Calculated properties

Formula; Symmetry; System; Method; Result
CdP2; Pna21; -; r²SCAN; maximum first-shell bond length around cadmium 2.616 Å
Cd2STe; Pmn21; at 1 gigapascals; HSE06; "maximum first-shell bond length around cadmium 2.817 Å; volumetric change -1.996 %"
In3Cd3P3Se2S; Cm; at 0.5 gigapascals; HSE06; "maximum first-shell bond length around cadmium 2.662 Å; volumetric change -0.806 %"
MgZnCd2Te4; Cm; -3% biaxial strain in the (010) plane; r²SCAN; "maximum first-shell bond length around cadmium 2.825 Å; lattice strain perpendicular to the (010) planes 2.871 %"
CdSn2I6; C2/m; -0.5% uniaxial strain along [100]; r2SCAN+rVV10; "maximum first-shell bond length around cadmium 3.035 Å; mean transverse strain ε_trans 0.166 %"
CdHg4Se3Te2; Imm2; -; r²SCAN; maximum first-shell bond length around cadmium 2.817 Å
Sn3Cd2O8; C2/m; at 6 gigapascals; r²SCAN; "maximum first-shell bond length around cadmium 2.387 Å; volumetric change -4.640 %"
Zn2CdMgS4; Cm; (001) plane strained biaxially by +1.6%; r²SCAN; "maximum first-shell bond length around cadmium 2.547 Å; lattice strain perpendicular to the (001) planes -1.786 %"
Rb2PbCd2Se4; C2/m; +1% uniaxial strain along [010]; r²SCAN; "maximum first-shell bond length around cadmium 2.794 Å; mean transverse strain ε_trans -0.287 %"
CdZnMg2Te4; Pm; (001) plane strained biaxially by +2.4%; r²SCAN; "maximum first-shell bond length around cadmium 2.883 Å; lattice strain perpendicular to the (001) planes -2.163 %"
Cd4K2Cs2AsP3; Cm; at 1 gigapascals; HSE06; "maximum first-shell bond length around cadmium 2.607 Å; volumetric change -3.515 %"
Hg3CdTe4; Amm2; -; r²SCAN; maximum first-shell bond length around cadmium 2.842 Å